NbMo2 intermetallic [#69], (100) face, 6.4 Å film | PBE | near-Fermi-level density of states (DOS, window half-width ≈ 0.2 eV) 1.417 states/eV per atom